Crystal & Space group & Theory & Result \\
\hline
orthorhombic Rb$_2$NiCrS$_4$ & Fddd & r²SCAN+rVV10 shifted to the HSE06 gap & long-wavelength refractive index 2.62; optical dielectric constant 6.85; optical constant n at 589 nm 2.89; birefringence in the long-wavelength limit 0.769; 589 nm birefringence 1.520; photon energy at which the direct absorption coefficient reaches 1 μm⁻¹ 1.27 eV \\
rhombohedral TlPaF$_6$ & R-3m & r²SCAN shifted to the HSE06 gap & long-wavelength refractive index 1.61; optical dielectric constant 2.58; optical constant n at 589 nm 1.63; birefringence in the long-wavelength limit 0.023; 589 nm birefringence 0.024; Abbe number 48 \\
orthorhombic TlCuPu$_2$Se$_4$ & Cmcm & r²SCAN+rVV10 shifted to the HSE06 gap & long-wavelength refractive index 2.89; optical dielectric constant 8.36; optical constant n at 589 nm 3.08; birefringence in the long-wavelength limit 0.131; 589 nm birefringence 0.302; photon energy at which the direct absorption coefficient reaches 1 μm⁻¹ 1.42 eV \\
triclinic C$_{11}$H$_{12}$O$_2$ & P-1 & r²SCAN+rVV10 shifted to the HSE06 gap & long-wavelength refractive index 1.76; optical dielectric constant 3.09; optical constant n at 589 nm 1.80; birefringence in the long-wavelength limit 0.326; 589 nm birefringence 0.375; Abbe number 22 \\
triclinic C$_{36}$H$_{29}$N$_3$O$_8$ & P1 & r²SCAN+rVV10 shifted to the HSE06 gap & long-wavelength refractive index 1.82; optical dielectric constant 3.30; optical constant n at 589 nm 1.92; birefringence in the long-wavelength limit 0.435; 589 nm birefringence 0.579; photon energy at which the direct absorption coefficient reaches 1 μm⁻¹ 2.46 eV \\
monoclinic BiTeSe & C2/m & r²SCAN shifted to the HSE06 gap+SOC & long-wavelength refractive index 4.67; optical dielectric constant 21.8; optical constant n at 589 nm 4.47; birefringence in the long-wavelength limit 1.476; 589 nm birefringence 0.572; photon energy at which the direct absorption coefficient reaches 1 μm⁻¹ 0.55 eV \\
tetragonal VBr$_4$ & P-42m & r²SCAN+U+rVV10 shifted to the HSE06 gap & long-wavelength refractive index 2.00; optical dielectric constant 4.02; optical constant n at 589 nm 2.10; photon energy at which the direct absorption coefficient reaches 1 μm⁻¹ 1.94 eV; calculated absorption onset relative to the band gap 0.12 eV; photon energy at which the direct absorption coefficient reaches 10 μm⁻¹ 2.81 eV \\
trigonal KBiNiBr$_6$ & P312 & r²SCAN+U+rVV10 shifted to the HSE06 gap & long-wavelength refractive index 2.00; optical dielectric constant 4.01; optical constant n at 589 nm 2.08; birefringence in the long-wavelength limit 0.079; 589 nm birefringence 0.094; Abbe number 17 \\
monoclinic FeRuO$_4$ & P2$_1$/c & r²SCAN+U shifted to the HSE06 gap & long-wavelength refractive index 3.21; optical dielectric constant 10.3; optical constant n at 589 nm 3.64; birefringence in the long-wavelength limit 0.049; 589 nm birefringence 0.335; photon energy at which the direct absorption coefficient reaches 1 μm⁻¹ 1.51 eV \\
orthorhombic CH$_3$I & Pnma & r²SCAN+rVV10 shifted to the HSE06 gap & long-wavelength refractive index 1.82; optical dielectric constant 3.30; optical constant n at 589 nm 1.86; birefringence in the long-wavelength limit 0.275; 589 nm birefringence 0.305; Abbe number 27 \\
La2CoPtO6 & P21/c & r²SCAN+U shifted to the HSE06 gap & long-wavelength refractive index 2.35; optical dielectric constant 5.50; optical constant n at 589 nm 2.45; birefringence in the long-wavelength limit 0.017; 589 nm birefringence 0.021; Abbe number 16 \\
monoclinic K$_2$MgZrSe$_4$ & P2/m & r²SCAN+rVV10 shifted to the HSE06 gap & long-wavelength refractive index 2.50; optical dielectric constant 6.27; optical constant n at 589 nm 2.67; birefringence in the long-wavelength limit 0.264; 589 nm birefringence 0.407; photon energy at which the direct absorption coefficient reaches 1 μm⁻¹ 1.63 eV \\
trigonal HgInSeI & P3m1 & r²SCAN+rVV10 shifted to the HSE06 gap & long-wavelength refractive index 2.68; optical dielectric constant 7.21; optical constant n at 589 nm 2.99; birefringence in the long-wavelength limit 0.307; 589 nm birefringence 0.407; photon energy at which the direct absorption coefficient reaches 1 μm⁻¹ 1.48 eV \\
trigonal Bi$_2$Te$_2$BrCl & P3m1 & r²SCAN shifted to the HSE06 gap+SOC & long-wavelength refractive index 3.35; optical dielectric constant 11.2; optical constant n at 589 nm 3.58; birefringence in the long-wavelength limit 0.605; 589 nm birefringence 0.380; photon energy at which the direct absorption coefficient reaches 1 μm⁻¹ 0.88 eV \\
monoclinic Tl$_3$BiF$_6$ & C2/m & r²SCAN shifted to the HSE06 gap & long-wavelength refractive index 1.83; optical dielectric constant 3.35; optical constant n at 589 nm 1.88; birefringence in the long-wavelength limit 0.017; 589 nm birefringence 0.021; Abbe number 24 \\
rhombohedral PbBi$_2$CdO$_6$ & R3 & r²SCAN shifted to the HSE06 gap & long-wavelength refractive index 2.35; optical dielectric constant 5.53; optical constant n at 589 nm 2.49; birefringence in the long-wavelength limit 0.081; 589 nm birefringence 0.110; Abbe number 12 \\